We ran HSE06 on Cs3KH4 in Cmmm and found that its me* is 0.49 m0.

We ran rVV10 on BaBi2S4 in R-3m and found that its me* is 0.29 m0.